B2GP-PLYP-D3(BJ)//ωB97X-D3(BJ) gives gaseous CuF (name: copper monofluoride) (remark: not checked against measurements; the double hybrid and the other functionals disagree) an adiabatic ionization energy of 10.96 eV.